Calculated properties

Compound; Symmetry; Theory; Volume [Å³/atom]
Y₄AgAl₃; Pmmm, #47; SOGGA; 22.7